Simulation summary

r²SCAN+rVV10 with HSE06 band edges gives a Nb<sub>3</sub>Te(110) contact on NaInSe<sub>2</sub>(01-12) (remark: this method failed a lab check: a barrier's change between two metals on one substrate) a Schottky barrier height for electrons of 0.400 eV and a Schottky barrier height for holes of 1.38 eV.